* monoclinic YGaI$_{4}$ (C2/m): r2SCAN+rVV10 unit cell dimension a 15.62 Å, b-axis length 4.401 Å, c-axis lattice parameter 7.963 Å, ρ 4.622 g cm⁻³, mean distance to the closest neighbouring atom 3.043 Å, lattice parameter β (conventional cell) 119.0 degrees
* trigonal Nb$_{2}$W$_{2}$STe$_{7}$ (P3m1), neutral interstitial Li atom (Li$_\text{i}$), pure-element reservoirs, 36-atom supercell: rVV10 ΔE$_{f}$ -1.20 eV
* hexagonal HfPtAl (P$\bar{6}$2c), Zr-on-Hf substitution (Zr$_\text{Hf}$), 1 out of 12: r2SCAN unit cell dimension a 7.099 Å, c-axis lattice parameter 7.174 Å, mean dopant–neighbour distance over the 11 closest atoms 2.965 Å, relative variation of the volume per atom 0.182 %
* monoclinic Cs$_{2}$AcLaS$_{4}$ (P2/m), neutral Ac monovacancy (V$_\text{Ac}$), pure-element reservoirs, 32-atom supercell: r2SCAN ΔE$_{f}$ 10.85 eV
* InAl2Ga2BP6 (Cm): HSE06 theoretical E$_{gap}$ 1.49 eV
* hexagonal KZnP (P6$_{3}$/mmc), Ge-on-P substitution (Ge$_\text{P}$), 1 out of 8: GAM (remark: doubtful: the moment doesn't fit the electron count, so bands are partly filled on this k-mesh) theoretical widest band gap in the vicinity of the Fermi level 0.380 eV, theoretical gap between the highest occupied and lowest unoccupied levels 0.000 eV
* trigonal Ti$_{3}$TaSn$_{2}$(10$\bar{1}$0) surface (P$\bar{3}$m1), d$_{slab}$ = 12.1 Å: PBEsol mean density of states in a window of roughly ±0.2 eV centred on E$_{F}$ 0.956 states/eV per atom
* rhombohedral InBiTe$_{2}$(11$\bar{2}$0) surface (R3m), d$_{slab}$ = 8.8 Å: r2SCAN+SOC (remark: doubtful: it includes the strain energy of another functional's geometry) surface energy 0.23 J m⁻²